Simulation summary

Task: estimate the PET-OMat-S (machine-learned potential) result for Sc2Au3Ag (space group P4mm).
Answer: elastic constant C44 54.06 GPa and Hill-averaged Poisson ratio 0.314

Task: estimate the PET-OMat-S (machine-learned potential) result for AgGa3As2Te2 (space group P-4m2).
Answer: elastic constant C44 24.96 GPa, Hill-averaged Poisson ratio 0.302, longitudinal acoustic velocity (polycrystalline average) 3.767 km s⁻¹, transverse sound velocity v_t of the polycrystalline aggregate 2.005 km s⁻¹ and Θ_D (elastic) 220.6 K

Task: estimate the PBEsol result for BaCaAuBi intermetallic (space group F-43m, cubic).
Answer: elastic constant C44 6.82 GPa, Hill-averaged Poisson ratio 0.365, longitudinal acoustic velocity (polycrystalline average) 2.670 km s⁻¹, transverse sound velocity v_t of the polycrystalline aggregate 1.232 km s⁻¹ and Θ_D (elastic) 132.3 K

Q: What does PBEsol give for Pd3Si (palladium silicide) (space group Pm-3m, cubic)?
A: The elastic constant C44 is 94.05 GPa, the Hill-averaged Poisson ratio is 0.338, the longitudinal acoustic velocity (polycrystalline average) is 5.465 km s⁻¹, the transverse sound velocity v_t of the polycrystalline aggregate is 2.705 km s⁻¹ and the Θ_D (elastic) is 374.4 K.

Q: What does PET-OMat-S (machine-learned potential) give for Ti2ZnN (space group R-3m)?
A: The elastic constant C44 is 75.58 GPa, the Hill-averaged Poisson ratio is 0.229, the longitudinal acoustic velocity (polycrystalline average) is 6.499 km s⁻¹, the transverse sound velocity v_t of the polycrystalline aggregate is 3.854 km s⁻¹ and the Θ_D (elastic) is 538.0 K.

Task: estimate the PBEsol result for In2Ga3Al2Sb7 (indium gallium aluminum antimonide) (space group R3m, rhombohedral).
Answer: elastic constant C44 23.15 GPa, Hill-averaged Poisson ratio 0.275, calculated Vickers hardness (empirical relation) 3.903 GPa, longitudinal acoustic velocity (polycrystalline average) 3.987 km s⁻¹, transverse sound velocity v_t of the polycrystalline aggregate 2.221 km s⁻¹ and Θ_D (elastic) 235.8 K

Q: What does PET-MAD-S 1.6 (machine-learned potential) give for Hg3ZnS3Te (space group R3m, rhombohedral)?
A: The elastic constant C44 is 16.69 GPa, the Hill-averaged Poisson ratio is 0.347, the longitudinal acoustic velocity (polycrystalline average) is 3.248 km s⁻¹, the transverse sound velocity v_t of the polycrystalline aggregate is 1.570 km s⁻¹ and the Θ_D (elastic) is 176.2 K.

Q: What does PET-OMAD-S (machine-learned potential) give for ordered ScSe0.5S0.5 (space group R3m, rhombohedral)?
A: The elastic constant C44 is 70.35 GPa, the Hill-averaged Poisson ratio is 0.253, the longitudinal acoustic velocity (polycrystalline average) is 6.182 km s⁻¹, the transverse sound velocity v_t of the polycrystalline aggregate is 3.553 km s⁻¹ and the Θ_D (elastic) is 444.4 K.

Task: estimate the PBEsol result for BaWS4 (barium tungsten sulfide) (space group I4_1/amd, tetragonal).
Answer: elastic constant C44 6.84 GPa

Task: estimate the PET-MAD-S 1.6 (machine-learned potential) result for Lu2PdAl6 intermetallic (space group P-3m1, trigonal).
Answer: elastic constant C44 38.78 GPa, Hill-averaged Poisson ratio 0.278, longitudinal acoustic velocity (polycrystalline average) 4.915 km s⁻¹, transverse sound velocity v_t of the polycrystalline aggregate 2.723 km s⁻¹ and Θ_D (elastic) 344.1 K

Q: What does rigid-ion Morse (force field) give for ordered Ba0.8Ca0.2O (space group I4/m, tetragonal)?
A: The elastic constant C44 is 19.68 GPa, the maximum zone-centre phonon frequency ω_max of the modelled cell is 413.1 1/cm, the Hill-averaged Poisson ratio is 0.278, the longitudinal acoustic velocity (polycrystalline average) is 4.299 km s⁻¹, the transverse sound velocity v_t of the polycrystalline aggregate is 2.383 km s⁻¹ and the Θ_D (elastic) is 294.8 K.

Q: What does LDA give for face-centered cubic Pb?
A: The elastic constant C44 is 21.26 GPa, the Hill-averaged Poisson ratio is 0.384, the longitudinal acoustic velocity (polycrystalline average) is 2.458 km s⁻¹, the transverse sound velocity v_t of the polycrystalline aggregate is 1.068 km s⁻¹ and the Θ_D (elastic) is 116.6 K.
When Pb (Fm-3m) is measured, the C44 is 15 GPa (single crystal, 298 K), the Poisson's ratio is 0.446 (298 K), the longitudinal speed of sound is 2160 m/s, or 2.16 km/s (rolled), the transverse speed of sound is 700 m/s (rolled) and the Debye temperature is 105 K (0 K, from elastic constants).